{"compound": "Rb3Y3NpS8", "space_group": "R-3m", "system": "237Np Mössbauer spectrum", "method": "r²SCAN+rVV10", "isomer shift against NpAl2 (Np) [mm/s]": -4}
{"compound": "monoclinic NpSc2K3Se6", "space_group": "C2/m, No. 12", "system": "recoil-free γ-ray resonance absorption by neptunium-237", "method": "r²SCAN+rVV10", "isomer shift against NpAl2 (Np) [mm/s]": 22}